DFT results

BaS₂ (barium disulfide) (Immm)
functional: HSE
lowest optical phonon at the zone centre (negative if imaginary): 97.75 cm⁻¹

TiPt2Se6 (P-3m1)
functional: GFN1-xTB (tight binding)
remark: doubtful: it relaxed to a cell whose proportions differ from the given one's by over 8%
volume: 18.7 Å³/atom

Cs₄HFBr₂ (P2/m)
functional: GGA-PBEsol
mean electron effective mass: 0.63 m_e

Ca₄MgTe₂S₃ (Imm2)
functional: HISS
remark: doubtful: the cell and its end members may not have kept one structure
energy of mixing from Ca4MgS5 and Ca4MgTe5 in the Immm structure: 82.24 meV/atom